Simulation summary

Within HSE06, Be3 Te4 Zn1 [P-43m, #215] (remark: without LO-TO splitting) is found to have a highest optical phonon frequency at Γ of 502 1/cm.
Al4BAs5 [R3m] was studied in GFN1-xTB (tight binding) (remark: without LO-TO splitting), where its highest optical phonon frequency at Γ equals 570 1/cm.
Co1 La2 Ni1 O6 [R-3, #148] was studied in MACE-MPA-0 (machine-learned potential) (remark: without LO-TO splitting), where its highest optical phonon frequency at Γ equals 384 1/cm.
Ca3Sc2O7 [I4/mmm] was studied in r2SCAN (remark: without LO-TO splitting), where its highest optical phonon frequency at Γ equals 631 1/cm.
H2 S1 Sn1 [Cm, #8] was studied in rVV10 (remark: without LO-TO splitting), where its highest optical phonon frequency at Γ equals 4237 1/cm.
Within PET-OMat-S (machine-learned potential), CaRuSn [P4/nmm] (remark: without LO-TO splitting) is found to have a highest optical phonon frequency at Γ of 213 1/cm.
NiAs-type ScTe [P63/mmc, #194] was studied in HSE06 (remark: without LO-TO splitting), where its highest optical phonon frequency at Γ equals 214 1/cm.
Within r2SCAN, KBiSe2 [R3m] (remark: without LO-TO splitting) is found to have a highest optical phonon frequency at Γ of 160 1/cm.